First-principles data

| Formula | System | Theory | Remark | log10(r_net / s⁻¹) per site at 150 °C, competing reactions neglected | log10(r_net / s⁻¹) per site at 250 °C, competing reactions neglected | log10(r_net / s⁻¹) per site at 350 °C, competing reactions neglected |
|---|---|---|---|---|---|---|
| non-crystalline HfO2 with 6.7 surface OH groups per square nanometer | reaction [C8H17S]* + HfCp(NMe2)3 → NMe2* + [C8H17S]Hf(C5H5)(NMe2)2 (HfCp(NMe2)3 = (cyclopentadienyl)tris(dimethylamido)hafnium) at a full inhibitor layer of 1-octanethiol (bound by OctSH + OH* → C8H17S* + H2O; 4.2 per nm²), less one molecule per cell,, surface cell area 1.19 nm², p = 10 Pa | transition-state theory on HSE06-D3(BJ)//r2SCAN+rVV10 | not checked against measurements; from a constrained structure, not a true saddle; one patch of a glass that a learned potential made; the separated products may be too high; with estimated vibrations | -13.6 | -12.4 | -11.5 |